Computed values

crystal & symmetry & system & method & remark & result & measured \\
\hline
NiPtBi$_2$O$_8$ & #10 & Zr on the Bi site ($\mathrm{Zr_{Bi}}$), 1 in 4 & PBEsol & doubtful: the cells may be in different spin or electronic states, so their differences needn't come from the stated change & substitution energy -6.88 eV & - \\
Sc5CuSe2S6 & R3m & - & PET-MAD-S 1.6 (machine-learned potential) & - & bulk modulus 71 GPa & - \\
CaMgS2 & Cmcm & (001) surface, 8.2 Å film & PBEsol & - & electron affinity 2.06 eV & - \\
La6CO5 & C2/m & - & WC & - & density of states within about 0.4 eV of the Fermi level 0.378 states/eV per atom & - \\
Sn$_3$Ge$_5$ & #25 & neutral vacancy on the Ge sublattice ($\mathrm{V_{Ge}}$) (site 3 of 3), 32-atom cell, Sn-rich & PBEsol & - & defect formation energy 1.10 eV & - \\
SrCaNF(11$\bar{2}$0) & #160 & 5.4 Å film & PET-MAD-S 1.6 (machine-learned potential) & - & surface energy 1.21 J/m² & - \\
Hf3AlN & Cmcm & Ag substituting for Hf (14-fold site), 1 in 18 & PBEsol & - & density of states within about 0.4 eV of the Fermi level 0.537 states/eV per atom & - \\
ScOF & #92 & P on the O site ($\mathrm{P_{O}}$), 1 in 16 & LDA & - & net spin moment of the cell 1 μB; largest spin moment on one atom 0.854 μB & - \\
Rb$_3$KS$_2$ & #115 & Br on the S site ($\mathrm{Br_{S}}$), 1 in 8 & PBEsol & - & theoretical widest gap near the Fermi level 1.680 eV; theoretical gap between filled and empty levels 0.000 eV & - \\
AuSn4Sb & C2/c & - & r2SCAN-L & - & density of states within about 0.4 eV of the Fermi level 0.481 states/eV per atom & - \\
ZrRhGe & #62 & - & r2SCAN & - & volume 16.7 Å³ per atom & - \\
InGaS$_2$ & #186 & two-dimensional (2D) nanosheet, 1 layer & rev-vdW-DF2 & - & hole mass (harmonic mean over directions) 3.349 m_e & - \\
Rh3Cu & R-3m & (11-20) surface, 13.3 Å film & PBEsol & - & surface energy 2.66 J/m² & - \\
InSbSe$_2$ & #166 & P on the Se site ($\mathrm{P_{Se}}$), 1 in 14 & r2SCAN+D4+SOC & doubtful: it includes the strain energy of another functional's geometry & substitution energy 0.69 eV & - \\
Mg3ZrIr4 & P4/mmm & neutral Mg-on-Ir antisite, 32-atom cell, from the pure elements & HSE06 & doubtful: it includes the strain energy of another functional's geometry & defect formation energy 0.88 eV & - \\
RhPdZnAl & #99 & - & r2SCAN+SOC & - & density of states within about 0.4 eV of the Fermi level 0.296 states/eV per atom & - \\
NaMoF6 & Fm-3m & (001) surface, 4.2 Å film & HSE03 & - & net moment 0.12 μB per atom & - \\
Ca$_5$Y$_3$S$_8$ & #166 & neutral N interstitial defect ($\mathrm{N_{i}}$), 32-atom cell & r2SCAN & - & largest shift of a host atom 0.423 Å & - \\
TiNiAg(110) & #107 & 13.4 Å film & HSE06 & - & work function 4.44 eV & - \\
Nb$_8$AsP$_7$ & #38 & - & MS1 & - & density of states within about 0.4 eV of the Fermi level 0.240 states/eV per atom & - \\
RbMg$_4$Sb$_3$ & #166 & Bi on the Mg site ($\mathrm{Bi_{Mg}}$) (4-fold site), 1 in 16 & LDA & doubtful: it includes the strain energy of another functional's geometry & substitution energy 1.96 eV & - \\
La$_4$YAu$_5$(110) & #123 & 7.8 Å film & HSE06 & - & theoretical band gap 0.00 eV & - \\
HfTaSe2Te2 & C2/m & sheet, 1 layer & r2SCAN+D3(BJ)-ATM & - & energy of formation -0.84 eV per atom & - \\
Ti3AuC & Pm-3m & Si substituting for C, 1 in 8 & HSE06 & - & density of states within about 0.4 eV of the Fermi level 0.317 states/eV per atom & - \\
La3IrAu & Cmcm & neutral Ir-on-La antisite (4-fold site), 30-atom cell & HSE06 & - & density of states within about 0.4 eV of the Fermi level 0.660 states/eV per atom & - \\
La$_2$O$_3$(0001) & #167 & 7.7 Å film & HISS+SOC & - & theoretical smallest direct gap 3.768 eV & La2O3 (C-form, Ia-3): optical gap 5.6 eV (film, onset of strong absorption, UV absorption edge) \\
Rh$_5$Pt$_2$(100) & #139 & 5.4 Å film & BLYP & doubtful: the cells may differ in a second way, such as a distortion that only some of them made, so their differences needn't come from the stated change & work function 4.64 eV & - \\
RhCoNiAl$_3$ & #156 & - & r2SCAN & doubtful & volume 12.3 Å³ per atom & - \\
Pd$_2$Cu$_3$Ga$_8$ & #65 & Zn on the Ga site ($\mathrm{Zn_{Ga}}$) (next to 4 Cu, 4 Ga and 2 Pd), 1 in 16 & PET-OMat-S (machine-learned potential) & - & substitution energy 0.03 eV & - \\
Ta$_2$WS$_5$Se & #8 & - & LDA & - & density of states within about 0.2 eV of the Fermi level 0.573 states/eV per atom & - \\
Mg2NbIr & F-43m & (110) surface, 9.0 Å film & r2SCAN & - & surface energy 1.74 J/m² & - \\
Cd3Se2Te & Fdd2 & As substituting for Se (site 2 of 3), 1 in 8 & HSE06 & doubtful: it includes the strain energy of another functional's geometry & substitution energy 2.34 eV & - \\